Relaxed structures from a DFT study of C on Sn's site in Zn2SnO4 (P4122)

They can include metastable forms and reference structures, such as a clean host or a free molecule. Learned potentials proposed many of the starting structures, and made any amorphous part.

A periodic cell (CO64Sn15Zn32, charge +4, net moment 2 μB), relaxed in HSE06:
112
Lattice="6.133 6.133 -8.6148 6.133 -6.133 -8.6148 -6.133 6.133 -8.6148" pbc="T T T"
Zn 4.768 6.135 -23.702
O 4.518 3.203 -21.622
O 4.562 6.063 -21.62
Zn 6.133 4.746 -21.535
O 7.721 3.165 -21.413
Zn 4.584 7.676 -20.517
O 6.218 4.548 -19.46
O 2.899 4.633 -19.54
Sn 7.594 3.058 -19.362
O 9.085 1.574 -19.268
O 2.951 7.777 -19.294
O 6.208 1.555 -19.221
O 3.224 1.97 -18.951
Zn 4.603 4.939 -18.564
C 3.276 2.599 -17.824
O 2.15 3.062 -17.391
O 7.688 0.073 -17.264
O 4.381 2.851 -17.252
O 7.743 2.929 -17.308
O 1.559 6.207 -17.301
O 1.573 9.046 -17.333
O 10.733 0.061 -17.184
Sn 9.215 1.414 -17.223
Zn 6.268 1.498 -17.175
O 4.539 6.221 -17.173
Sn 3.043 7.57 -17.225
Zn 7.656 4.586 -16.154
Zn 1.584 4.784 -15.998
Zn 1.519 10.162 -15.778
O 0.004 1.587 -15.243
O 6.008 1.568 -15.239
O 9.362 1.573 -15.173
O 3.172 7.732 -15.166
O 5.952 -1.492 -15.074
Sn -1.43 3.064 -15.086
O 5.973 4.468 -15.096
Zn -1.387 6.139 -15.082
Zn 4.748 6.107 -15.07
O -0.062 7.729 -15.111
Sn -1.494 9.172 -15.072
O 3.273 1.505 -15.037
Sn 4.563 3.003 -15.009
O -0.071 4.563 -15.03
O -0.116 10.67 -15.001
O 3.176 -1.631 -14.91
Zn 4.651 0.087 -14.86
O 3.201 4.569 -14.93
Zn 1.621 1.529 -14.006
Zn 7.672 1.56 -14.05
Zn 1.55 7.643 -13.956
O 4.586 -2.941 -12.976
Sn 9.182 -1.408 -12.991
O -1.585 3.208 -13.029
O 4.564 3.213 -12.958
Zn 6.118 4.659 -13.007
O -1.577 6.06 -12.958
Zn 6.119 -1.364 -12.95
O 1.565 -0.097 -12.856
O 4.559 -0.105 -12.857
O 7.672 -0.065 -12.914
O 7.691 3.205 -12.862
Zn 0.019 4.729 -12.935
Sn 3.075 4.694 -12.854
O 4.594 6.047 -12.941
O 7.713 -2.953 -12.839
Sn 3.062 -1.461 -12.847
O 1.59 3.202 -12.821
O 1.572 6.054 -12.825
Zn -1.347 7.697 -11.937
Zn 4.473 7.673 -11.902
Zn 4.546 1.561 -11.797
O -3.267 4.601 -10.903
Sn 7.544 -2.977 -10.844
O 2.918 -1.603 -10.814
O 6.186 -1.571 -10.774
Zn 1.391 0.013 -10.772
Zn 7.49 0.035 -10.805
Sn 1.445 3.037 -10.769
Sn 7.545 3.051 -10.793
O 0.061 4.537 -10.829
O 2.908 4.544 -10.815
O 6.197 4.553 -10.775
O 0.029 1.58 -10.711
O 2.906 1.562 -10.66
O 6.198 1.568 -10.715
Zn 1.389 6.099 -10.727
O 6.436 -4.596 -10.51
Zn -1.585 4.074 -10.043
Zn 4.539 -1.526 -9.655
Zn 4.552 4.535 -9.658
O 1.543 0.063 -8.663
O 1.553 2.917 -8.701
Zn 6.033 -4.675 -8.601
Zn 0.006 1.393 -8.598
Sn 3.039 1.426 -8.603
Zn 6.094 1.375 -8.625
O -3.741 5.998 -8.56
O -2.555 5.964 -8.619
O 4.575 -3.21 -8.535
O 4.546 0.075 -8.543
O -1.625 2.924 -8.513
O 4.532 2.904 -8.511
Zn 1.498 4.564 -7.547
O -0.107 1.57 -6.514
O 3.187 1.556 -6.544
O 3.204 -1.599 -6.395
Sn -1.453 3.064 -6.441
O 3.173 4.535 -6.398
Zn 1.537 1.55 -5.446
Sn 3.057 -1.445 -4.368
O 1.555 -0.074 -4.312
Zn 1.255 -0.065 -2.37

A periodic cell (CO64Sn15Zn32, charge +3, net moment 1 μB), relaxed in HSE06 with forces of up to 0.11 eV/Å left:
112
Lattice="6.133 6.133 -8.6148 6.133 -6.133 -8.6148 -6.133 6.133 -8.6148" pbc="T T T"
Zn 4.77 6.136 -23.7
O 4.539 3.211 -21.634
Zn 6.147 4.741 -21.552
O 4.569 6.063 -21.614
O 7.722 3.166 -21.401
O 6.218 4.549 -19.456
O 2.896 4.619 -19.549
Sn 7.593 3.06 -19.357
O 9.093 1.58 -19.267
O 2.926 7.722 -19.297
O 6.207 1.559 -19.226
O 3.211 1.962 -18.974
Zn 4.593 4.936 -18.567
C 3.26 2.57 -17.833
O 2.132 3.037 -17.408
O 7.685 0.076 -17.262
O 4.361 2.823 -17.254
O 7.731 2.923 -17.305
O 1.563 6.209 -17.289
O 1.573 9.048 -17.343
O 10.739 0.067 -17.19
Sn 9.214 1.411 -17.224
Zn 6.233 1.485 -17.184
O 4.536 6.22 -17.177
Sn 3.044 7.581 -17.22
Zn 7.639 4.583 -16.151
Zn 1.589 4.778 -15.997
Zn 1.565 10.458 -15.975
O 5.972 1.535 -15.25
O -0.006 1.587 -15.243
O 9.352 1.576 -15.179
O 3.196 7.701 -15.157
O 5.949 -1.504 -15.089
Sn -1.435 3.068 -15.089
O 5.975 4.466 -15.069
Zn -1.387 6.141 -15.076
Zn 4.743 6.098 -15.067
O -0.066 7.712 -15.11
Sn -1.46 9.183 -15.083
Zn 4.497 0.033 -15.033
O 3.228 1.552 -15.012
Sn 4.57 2.993 -14.983
O -0.072 4.561 -15.032
O -0.088 10.686 -15.033
O 3.175 -1.664 -14.887
O 3.202 4.567 -14.923
Zn 7.64 1.555 -14.069
Zn 1.597 1.541 -13.987
Zn 1.559 7.669 -13.974
O 4.597 -2.947 -12.962
Sn 9.189 -1.409 -12.993
Zn 6.108 -1.313 -13.001
O -1.582 3.199 -13.043
O -1.58 6.054 -12.955
O 7.729 -2.953 -12.856
O 1.567 -0.102 -12.852
O 4.541 -0.09 -12.917
O 7.678 -0.067 -12.93
O 4.557 3.227 -12.937
O 7.678 3.193 -12.878
Zn 0.005 4.73 -12.917
Sn 3.068 4.705 -12.851
Zn 6.126 4.714 -12.934
O 4.587 6.052 -12.927
Sn 3.071 -1.466 -12.848
O 1.57 3.22 -12.802
O 1.564 6.061 -12.829
Zn -1.56 1.559 -11.881
Zn -1.356 7.698 -11.938
Zn 4.542 7.668 -11.856
Zn 4.533 1.546 -11.819
Sn 7.527 -2.993 -10.866
O -3.231 4.507 -10.943
O 2.92 -1.599 -10.811
O 6.185 -1.569 -10.786
Zn 1.388 0.018 -10.773
Zn 7.498 0.023 -10.8
Sn 7.543 3.027 -10.81
Sn 1.423 3.051 -10.753
O 2.905 4.548 -10.808
O 0.05 4.557 -10.793
O 6.231 4.565 -10.76
O 0.034 1.572 -10.709
O 2.899 1.574 -10.657
O 6.186 1.553 -10.724
Zn 1.39 6.106 -10.731
O 6.423 -4.617 -10.535
Zn -1.603 4.31 -9.872
Zn 4.548 -1.524 -9.655
Zn 4.57 4.539 -9.673
O 1.543 0.066 -8.657
O 1.557 2.917 -8.692
O -3.811 5.869 -8.684
Zn 6.063 -4.684 -8.607
Zn -0.003 1.398 -8.595
Sn 3.041 1.426 -8.599
Zn 6.107 1.384 -8.622
O -2.505 5.853 -8.619
O 4.58 -3.213 -8.538
O 4.549 0.079 -8.546
O -1.613 2.919 -8.5
O 4.535 2.907 -8.517
Zn 1.498 4.565 -7.539
O -0.09 1.55 -6.498
O 3.198 1.568 -6.542
O 3.196 -1.593 -6.399
Sn -1.443 3.044 -6.423
O 3.19 4.539 -6.404
Zn 1.553 1.518 -5.415
Sn 3.051 -1.457 -4.369
O 1.58 -0.061 -4.215
Zn 1.433 -0.098 -2.155

A periodic cell (CO64Sn15Zn32, charge +2), relaxed in HSE06 with forces of up to 0.18 eV/Å left:
112
Lattice="6.133 6.133 -8.6148 6.133 -6.133 -8.6148 -6.133 6.133 -8.6148" pbc="T T T"
Zn 4.759 6.13 -23.679
O 4.57 3.184 -21.619
O 4.566 6.048 -21.612
Zn 6.131 4.733 -21.506
O 7.72 3.2 -21.39
Zn 4.577 7.672 -20.48
O 2.979 4.604 -19.541
O 6.199 4.55 -19.379
O 9.087 1.581 -19.271
Sn 1.605 3.109 -19.257
Sn 7.593 3.077 -19.334
O 2.929 7.738 -19.297
O 6.193 1.587 -19.232
O 3.049 1.338 -19.061
Zn 4.56 4.763 -18.351
C 3.092 0.577 -17.981
O 1.988 0.193 -17.46
O 7.707 0.054 -17.272
O 7.722 2.895 -17.299
O 1.572 6.29 -17.28
O 1.597 9.131 -17.349
O 10.744 0.058 -17.183
Zn 0.033 1.329 -17.195
Zn 6.137 1.302 -17.238
Sn 9.222 1.421 -17.226
O 2.294 3.266 -17.247
O 3.758 3.257 -17.201
O 4.551 6.292 -17.155
Sn 3.061 7.645 -17.22
Zn 7.637 4.555 -16.165
Zn 1.576 4.792 -16.037
Zn 1.61 10.583 -16.038
O 5.929 1.596 -15.32
O -0.012 1.571 -15.214
O 9.34 1.556 -15.177
O 5.918 4.47 -15.161
O 3.199 7.781 -15.151
Sn 4.437 3.038 -15.135
Sn -1.431 3.052 -15.098
Zn -1.385 6.136 -15.082
Zn 4.738 6.153 -15.055
O -0.052 7.708 -15.109
Sn -1.429 9.189 -15.07
O 6.003 -1.483 -15.032
O 3.213 1.505 -14.968
O -0.077 4.561 -15.037
O -0.054 10.7 -15.044
O 3.208 -1.559 -14.921
Zn 4.595 0.087 -14.923
O 3.163 4.672 -14.883
Zn 7.614 1.532 -14.086
Zn 1.58 1.55 -13.965
Zn 1.57 7.696 -13.966
Zn 6.111 4.611 -13.071
O 4.586 -2.909 -12.969
Sn 9.196 -1.446 -12.965
O -1.579 3.179 -13.048
O 4.544 3.227 -13.027
O -1.579 6.031 -12.976
Zn 6.13 -1.414 -12.851
O 4.582 -0.105 -12.854
O 7.678 -0.093 -12.918
O 7.674 3.175 -12.89
Zn 0.026 4.724 -12.936
O 4.621 6.078 -12.906
Sn 3.063 -1.439 -12.845
O 1.552 -0.094 -12.817
O 1.582 3.234 -12.802
Sn 3.09 4.728 -12.844
O 1.572 6.087 -12.818
O 7.794 -3.011 -12.709
Zn -1.407 7.648 -11.907
Zn 4.549 1.59 -11.841
O -3.235 4.52 -10.94
O 2.944 -1.596 -10.801
Zn 7.521 0.034 -10.782
Sn 1.44 3.059 -10.761
Sn 7.557 3.059 -10.808
O 6.178 4.542 -10.812
O 0.076 4.568 -10.816
O 2.924 4.553 -10.809
Zn 1.405 6.126 -10.751
O 6.303 -1.61 -10.699
Zn 1.363 0.011 -10.736
O 0.046 1.588 -10.703
O 2.919 1.585 -10.655
O 6.198 1.577 -10.727
O 6.337 -4.486 -10.551
Zn -1.577 4.368 -9.864
Zn 4.604 -1.551 -9.656
Zn 4.564 4.535 -9.661
O -1.918 6.279 -8.95
O 1.57 2.922 -8.694
O 1.557 0.073 -8.64
O 4.561 0.077 -8.552
Zn 0.009 1.413 -8.584
Sn 3.057 1.431 -8.598
Zn 6.111 1.406 -8.629
O 4.593 -3.232 -8.528
O 4.554 2.908 -8.507
O -1.598 2.984 -8.496
Zn 1.52 4.559 -7.526
O -0.078 1.603 -6.482
O 3.212 1.577 -6.54
O 3.192 -1.612 -6.402
Sn -1.431 3.103 -6.431
O 3.198 4.519 -6.381
Zn 1.567 1.563 -5.396
Sn 3.058 -1.482 -4.364
O 1.54 -0.119 -4.337
Zn -1.548 1.59 -3.208
Zn 1.142 -0.006 -2.398

A periodic cell (CO64Sn15Zn32), relaxed in HSE06 with forces of up to 0.13 eV/Å left:
112
Lattice="6.133 6.133 -8.6148 6.133 -6.133 -8.6148 -6.133 6.133 -8.6148" pbc="T T T"
Zn 4.748 6.149 -23.68
O 4.574 3.179 -21.612
O 4.559 6.037 -21.578
Sn 3.076 4.656 -21.494
Zn 6.156 4.769 -21.529
O 7.741 3.211 -21.441
Zn 4.58 7.666 -20.467
O 6.239 4.582 -19.451
Sn 7.604 3.093 -19.375
O 2.969 4.506 -19.439
O 6.249 1.581 -19.33
O 9.087 1.596 -19.284
O 2.926 7.711 -19.287
Sn 1.439 3.134 -19.239
O 3.021 1.29 -19.003
Zn 4.638 4.574 -18.258
O 7.679 0.118 -17.272
O 1.392 3.042 -17.289
O 7.771 2.958 -17.329
O 1.554 6.239 -17.28
O 1.599 9.096 -17.329
O 10.774 0.124 -17.183
Sn 9.219 1.449 -17.224
Zn 0.084 1.559 -17.159
Zn 6.077 1.56 -17.245
O 4.736 3.019 -17.169
O 4.568 6.243 -17.172
Sn 3.06 7.573 -17.221
Zn 1.521 4.593 -16.145
Zn 7.636 4.575 -16.148
O 6.028 1.542 -15.178
O 9.339 1.569 -15.161
Sn 4.561 3.036 -15.196
O 3.207 7.758 -15.168
O -0.068 1.574 -15.106
Sn -1.449 3.07 -15.064
Zn -1.402 6.147 -15.066
Zn 4.763 6.13 -15.074
O -0.068 7.72 -15.111
Sn -1.431 9.209 -15.068
O -0.049 10.712 -15.054
O 3.217 -1.554 -14.966
O 9.333 -1.595 -14.952
O 6.013 -1.5 -15.042
Zn 4.619 0.11 -14.97
O 3.253 1.54 -15.01
O 6.017 4.538 -15.038
O -0.108 4.585 -14.989
O 3.167 4.601 -14.984
Zn 7.636 1.517 -14.047
Zn 1.619 1.576 -14.023
Zn 1.57 7.692 -13.989
O 4.567 -2.91 -13.011
O -1.6 3.192 -13.008
O 4.546 3.231 -13.035
Zn 6.103 4.628 -13.018
O 4.581 6.073 -12.96
Sn 3.073 -1.421 -12.891
Zn 6.127 -1.375 -12.903
O 1.578 -0.061 -12.856
O 4.573 -0.076 -12.891
O 7.717 -0.102 -12.866
Sn 3.078 4.706 -12.926
Zn 0.016 4.758 -12.929
O -1.598 6.055 -12.946
O 1.581 6.081 -12.854
O 1.579 3.234 -12.816
O 7.689 3.173 -12.849
O 7.781 -3.009 -12.706
Zn 4.56 1.605 -11.867
Zn -1.442 7.661 -11.854
O -3.22 4.493 -10.907
O 2.951 -1.571 -10.844
O 6.197 -1.531 -10.828
Zn 1.386 0.023 -10.764
Zn 7.498 0.026 -10.77
Sn 1.458 3.077 -10.769
Sn 7.563 3.054 -10.782
O 6.178 4.534 -10.803
O 0.085 4.572 -10.823
O 2.932 4.572 -10.848
O 6.216 -4.519 -10.697
O 0.066 1.603 -10.711
O 2.929 1.601 -10.659
O 6.188 1.588 -10.712
Zn 1.415 6.145 -10.747
Zn -1.555 4.366 -9.851
Zn 4.588 -1.528 -9.671
Zn 4.558 4.602 -9.663
C -3.055 6.644 -9.338
O -1.938 6.211 -8.912
O -4.173 6.225 -8.845
O 1.57 0.09 -8.653
O 1.581 2.961 -8.698
Zn 0.005 1.395 -8.609
Zn 6.119 1.399 -8.609
Sn 3.057 1.462 -8.599
O 4.529 -3.168 -8.501
O 4.551 0.096 -8.545
O -1.591 2.941 -8.521
O 4.546 2.949 -8.508
Zn -4.518 4.525 -7.489
Zn 1.53 4.625 -7.527
O -0.067 1.607 -6.502
O 3.204 1.595 -6.538
Sn -1.432 3.097 -6.456
O 3.181 -1.586 -6.363
Zn 1.555 1.567 -5.376
Sn 3.045 -1.463 -4.324
O 1.548 -0.093 -4.289
Zn -1.563 1.576 -3.242
Zn 1.113 0.015 -2.352

A periodic cell (CO64Sn15Zn32, charge +1, net moment 1 μB), relaxed in HSE06 with forces of up to 0.25 eV/Å left:
112
Lattice="6.133 6.133 -8.6148 6.133 -6.133 -8.6148 -6.133 6.133 -8.6148" pbc="T T T"
O 6.086 4.584 -23.666
Zn 4.722 6.137 -23.686
O 4.569 3.181 -21.61
O 4.553 6.037 -21.578
Sn 3.071 4.656 -21.5
Zn 6.136 4.752 -21.523
O 7.746 3.219 -21.447
Zn 4.571 7.664 -20.461
Sn 7.612 3.093 -19.379
O 2.971 4.505 -19.437
O 6.235 4.576 -19.443
O 6.249 1.586 -19.338
O 9.087 1.599 -19.29
O 2.924 7.705 -19.283
Sn 1.442 3.133 -19.229
O 3.042 1.267 -18.992
Zn 4.63 4.572 -18.258
C 3.095 0.507 -17.936
O 7.658 0.124 -17.274
Zn 6.066 1.553 -17.277
O 1.412 3.013 -17.275
O 7.751 2.96 -17.329
O 1.56 6.234 -17.278
O 1.604 9.089 -17.327
O 10.761 0.131 -17.184
Sn 9.201 1.452 -17.229
Zn 0.056 1.562 -17.175
O 4.574 6.234 -17.159
Sn 3.066 7.568 -17.218
O 4.689 2.995 -17.149
Zn 1.516 4.589 -16.154
Zn 1.612 10.638 -16.097
O 5.992 1.551 -15.171
O 9.318 1.577 -15.165
Sn 4.652 3.115 -15.194
O 3.212 7.759 -15.161
O -0.093 1.571 -15.11
Sn -1.471 3.08 -15.063
Zn -1.396 6.148 -15.067
Zn 4.772 6.166 -15.059
O -0.066 7.721 -15.111
Sn -1.429 9.214 -15.065
O 9.333 -1.592 -14.957
O 3.242 -1.531 -14.986
O 6.038 -1.515 -15.049
Zn 4.719 0.038 -15.022
O 3.192 1.537 -14.959
O -0.104 4.574 -14.989
O 3.182 4.576 -14.993
O 6.063 4.579 -15.026
Zn 7.644 1.52 -14.026
Zn 1.567 7.691 -13.99
Zn 1.448 1.574 -13.921
O 4.534 3.196 -13.087
O 4.571 -2.896 -13.016
O 4.551 -0.038 -12.966
O -1.602 3.187 -13.008
Zn 6.121 4.656 -12.983
O -1.594 6.051 -12.95
O 4.585 6.061 -12.961
Sn 3.073 -1.417 -12.911
Zn 6.124 -1.389 -12.891
O 1.564 -0.067 -12.857
O 7.703 -0.106 -12.868
Sn 3.075 4.7 -12.936
Zn 0.009 4.76 -12.929
O 1.585 6.071 -12.866
O 1.579 3.223 -12.816
O 7.683 3.18 -12.844
O 7.78 -3.005 -12.694
Zn -1.437 7.659 -11.871
Zn 4.573 1.596 -11.849
O 2.956 -1.562 -10.862
O -3.211 4.493 -10.898
O 2.943 4.564 -10.865
O 6.193 -1.532 -10.828
Zn 1.386 0.02 -10.755
Zn 7.505 0.025 -10.766
Sn 1.463 3.081 -10.762
Sn 7.57 3.054 -10.776
O 6.183 4.539 -10.807
O 0.093 4.576 -10.826
Zn 1.42 6.147 -10.757
O 6.215 -4.515 -10.693
O 0.072 1.603 -10.719
O 2.938 1.605 -10.669
O 6.191 1.588 -10.713
Zn -1.544 4.36 -9.848
Zn 4.584 -1.525 -9.668
Zn 4.561 4.604 -9.66
O -1.917 6.22 -8.874
O -4.153 6.234 -8.81
O 1.577 0.1 -8.664
O 1.59 2.961 -8.703
Zn 0.009 1.395 -8.611
Zn 6.126 1.398 -8.605
Sn 3.066 1.467 -8.604
O 4.518 -3.171 -8.5
O 4.556 0.098 -8.547
O -1.585 2.934 -8.517
O 4.55 2.953 -8.507
Zn 1.547 -1.535 -7.552
Zn 1.554 4.619 -7.543
O -0.053 1.61 -6.498
O 3.21 1.601 -6.542
Sn -1.426 3.09 -6.459
O 3.182 -1.575 -6.363
Zn 1.57 1.572 -5.37
Sn 3.05 -1.462 -4.32
O 1.561 -0.084 -4.271
Zn -1.561 1.578 -3.244
Zn 1.133 0.024 -2.33

A periodic cell (CO64Sn15Zn32, charge +4, net moment 2 μB), relaxed in DD-RSH-CAM with forces of up to 0.18 eV/Å left:
112
Lattice="6.133 6.133 -8.6148 6.133 -6.133 -8.6148 -6.133 6.133 -8.6148" pbc="T T T"
Zn 4.756 6.132 -23.706
O 4.512 3.204 -21.632
O 4.552 6.043 -21.622
Zn 6.132 4.739 -21.537
O 7.728 3.167 -21.409
Zn 4.59 7.665 -20.526
O 2.903 4.633 -19.549
O 6.236 4.553 -19.463
Sn 7.598 3.064 -19.366
O 9.076 1.582 -19.261
O 2.953 7.787 -19.284
O 6.232 1.569 -19.23
O 3.239 1.999 -18.938
Zn 4.614 4.944 -18.566
C 3.284 2.619 -17.82
O 2.169 3.087 -17.402
O 7.692 0.098 -17.262
O 7.745 2.932 -17.321
O 1.568 6.223 -17.294
O 1.58 9.036 -17.338
O 10.718 0.082 -17.189
Sn 9.211 1.428 -17.222
Zn 6.275 1.522 -17.173
O 4.376 2.86 -17.241
O 4.537 6.238 -17.18
Sn 3.045 7.572 -17.227
Zn 7.651 4.592 -16.155
Zn 1.58 4.794 -15.991
Zn 1.514 10.135 -15.765
O -0.027 1.595 -15.238
O 5.998 1.576 -15.234
O 9.36 1.583 -15.187
O 3.168 7.748 -15.177
O 5.947 -1.502 -15.062
Sn -1.442 3.069 -15.08
O 5.959 4.463 -15.093
Zn -1.401 6.139 -15.083
Zn 4.738 6.104 -15.077
O -0.078 7.739 -15.109
Sn -1.506 9.174 -15.067
O 3.28 1.512 -15.006
Sn 4.558 3.005 -15.008
O -0.087 4.56 -15.029
O -0.129 10.657 -14.999
O 3.175 -1.64 -14.901
O 3.199 4.562 -14.92
Zn 4.659 0.092 -14.833
Zn 1.609 1.526 -14.004
Zn 7.675 1.557 -14.04
Zn 1.544 7.633 -13.953
O 4.569 -2.941 -12.995
Sn 9.179 -1.421 -12.984
O -1.593 3.208 -13.033
O 4.558 3.212 -12.968
Zn 6.114 4.638 -13.009
O -1.585 6.046 -12.958
Sn 3.064 -1.47 -12.856
Zn 6.12 -1.387 -12.941
O 1.575 -0.116 -12.855
O 7.676 -0.084 -12.913
Zn 0.017 4.717 -12.935
Sn 3.073 4.677 -12.861
O 4.58 6.027 -12.948
O 7.725 -2.957 -12.823
O 4.56 -0.124 -12.847
O 1.597 3.204 -12.809
O 7.701 3.208 -12.845
O 1.58 6.035 -12.827
Zn -1.331 7.697 -11.943
Zn 4.438 7.669 -11.931
Zn 4.554 1.555 -11.792
O -3.262 4.578 -10.918
Sn 7.566 -2.976 -10.836
O 2.917 -1.61 -10.833
O 6.204 -1.578 -10.77
Zn 1.404 0.018 -10.773
Zn 7.501 0.033 -10.801
Sn 1.457 3.038 -10.773
Sn 7.55 3.053 -10.792
O 0.077 4.522 -10.833
O 2.909 4.542 -10.828
O 6.208 4.545 -10.778
O 0.042 1.591 -10.713
O 6.217 1.572 -10.714
Zn 1.391 6.098 -10.725
O 2.908 1.571 -10.649
O 6.479 -4.588 -10.496
Zn -1.576 4.039 -10.062
Zn 4.541 -1.52 -9.659
Zn 4.554 4.54 -9.658
O 1.551 0.081 -8.661
O 1.562 2.919 -8.714
Zn 6.011 -4.661 -8.606
Zn 0.007 1.404 -8.597
Sn 3.04 1.437 -8.605
Zn 6.095 1.383 -8.626
O -3.737 6.002 -8.562
O -2.573 5.967 -8.623
O 4.564 -3.208 -8.523
O 4.538 0.09 -8.546
O -1.63 2.915 -8.508
O 4.525 2.906 -8.496
Zn 1.495 4.574 -7.549
O 3.186 1.565 -6.558
O -0.123 1.575 -6.513
O 3.203 -1.602 -6.384
Sn -1.456 3.069 -6.446
O 3.172 4.532 -6.383
Zn 1.531 1.544 -5.448
Sn 3.058 -1.455 -4.367
O 1.557 -0.096 -4.322
Zn 1.244 -0.069 -2.393

A periodic cell (CO64Sn15Zn32, charge +3, net moment 1 μB), relaxed in DD-RSH-CAM with forces of up to 0.17 eV/Å left:
112
Lattice="6.133 6.133 -8.6148 6.133 -6.133 -8.6148 -6.133 6.133 -8.6148" pbc="T T T"
Zn 4.757 6.132 -23.701
O 4.535 3.212 -21.646
Zn 6.147 4.734 -21.553
O 4.563 6.048 -21.611
O 7.731 3.167 -21.393
O 2.901 4.617 -19.559
O 6.234 4.549 -19.457
Sn 7.602 3.066 -19.36
O 9.089 1.591 -19.257
O 2.927 7.728 -19.287
O 6.228 1.57 -19.239
O 3.22 1.981 -18.964
Zn 4.601 4.939 -18.568
C 3.264 2.583 -17.832
O 2.146 3.05 -17.42
O 7.69 0.096 -17.262
O 7.738 2.929 -17.317
O 1.569 6.225 -17.284
O 1.58 9.039 -17.35
O 10.723 0.083 -17.191
Sn 9.21 1.425 -17.225
Zn 6.247 1.509 -17.186
O 4.353 2.825 -17.247
O 4.534 6.236 -17.182
Sn 3.046 7.583 -17.221
Zn 7.636 4.593 -16.153
Zn 1.584 4.792 -15.987
Zn 1.564 10.445 -15.97
O 5.957 1.545 -15.252
O -0.034 1.594 -15.232
O 9.351 1.587 -15.191
O 3.194 7.711 -15.17
O 5.94 -1.517 -15.083
Sn -1.446 3.072 -15.088
O 5.96 4.463 -15.07
Zn -1.402 6.142 -15.078
Zn 4.731 6.099 -15.069
O -0.084 7.718 -15.108
Sn -1.467 9.185 -15.084
Zn 4.494 0.035 -15.01
O 3.237 1.56 -14.986
Sn 4.566 2.998 -14.978
O -0.089 4.558 -15.031
O -0.1 10.677 -15.033
O 3.176 -1.67 -14.879
O 3.2 4.56 -14.91
Zn 7.638 1.547 -14.065
Zn 1.588 1.536 -13.986
Zn 1.554 7.665 -13.974
O -1.59 3.198 -13.053
O 4.584 -2.951 -12.977
Sn 9.192 -1.418 -12.992
Zn 6.107 -1.331 -12.996
O -1.586 6.04 -12.956
Sn 3.07 -1.474 -12.85
O 1.574 -0.118 -12.852
O 4.538 -0.11 -12.912
O 7.683 -0.087 -12.931
O 4.549 3.231 -12.943
O 7.684 3.192 -12.867
Zn 0.004 4.721 -12.917
Zn 6.12 4.7 -12.933
O 4.576 6.038 -12.929
O 7.741 -2.954 -12.842
O 1.578 3.222 -12.791
Sn 3.065 4.699 -12.849
O 1.569 6.048 -12.833
Zn -1.553 1.554 -11.884
Zn -1.343 7.696 -11.947
Zn 4.528 7.663 -11.867
Zn 4.539 1.54 -11.817
O -3.231 4.492 -10.955
Sn 7.547 -2.988 -10.863
O 2.924 -1.607 -10.825
O 6.207 -1.578 -10.786
Zn 1.402 0.019 -10.774
Zn 7.51 0.023 -10.798
Sn 7.551 3.025 -10.807
Sn 1.43 3.053 -10.751
O 0.064 4.548 -10.795
O 2.902 4.543 -10.819
O 6.241 4.551 -10.763
O 0.051 1.579 -10.712
O 6.203 1.558 -10.726
Zn 1.397 6.107 -10.731
O 2.897 1.584 -10.647
O 6.458 -4.608 -10.525
Zn -1.603 4.298 -9.882
Zn 4.556 -1.516 -9.66
Zn 4.571 4.544 -9.674
O 1.551 0.086 -8.657
O 1.566 2.918 -8.703
O -3.812 5.857 -8.693
Zn 6.04 -4.674 -8.607
Zn -0.002 1.408 -8.595
Sn 3.043 1.436 -8.6
Zn 6.106 1.394 -8.623
O -2.525 5.837 -8.616
O 4.569 -3.209 -8.527
O 4.543 0.096 -8.549
O -1.619 2.913 -8.494
O 4.527 2.909 -8.507
Zn 1.496 4.573 -7.541
O 3.198 1.579 -6.554
O -0.107 1.558 -6.498
O 3.195 -1.599 -6.387
Sn -1.453 3.044 -6.429
O 3.192 4.532 -6.391
Zn 1.547 1.514 -5.417
Sn 3.053 -1.467 -4.368
O 1.582 -0.082 -4.222
Zn 1.432 -0.11 -2.168
